First-principles data

GGA-PBE run on wulfenite (PbMoO4) in I41/a, (001) surface, 9.2 Å film finished: surface formation energy = 0.2 J/m^2